First-principles data

- indium monophosphide (InP) in F-43m, periodically ordered alloy containing 1 N_P per 8 P lattice sites, In8P7N (F-43m), uncharged cell, pure shear stress on (111) along [11-2], other stresses zero: r2SCAN In-P bond length (most elongated bond of this type) under a shear strain of 35% 2.752 Å